Computed values

Formula & Symmetry & System & Theory & Maximum local spin moment [μ_B] & experimental value \\
\hline
alpha-MnTe & P63/mmc & +2.4% biaxial strain in the (0001) plane, other dimensions held & WC & 4.153 & unstrained MnTe (NiAs type, P63/mmc): ordered moment = 5 μB (for Mn) \\